{"formula": "TiTaC2", "sg": "R-3m", "case": "+0.5% biaxial strain in the (0001) plane", "xc": "SevenNet-0 (machine-learned potential)", "cell volume per atom [A^3/atom]": 11}
{"formula": "PbHgMn4", "sg": "P-6m2", "xc": "SevenNet-0 (machine-learned potential)", "cell volume per atom [A^3/atom]": 18}